Simulation summary

With B2GP-PLYP-D3(BJ)//ωB97X-D3(BJ), we obtain for gaseous AcOnBu (name: butyl acetate) a vertical ionization energy of 10.33 eV.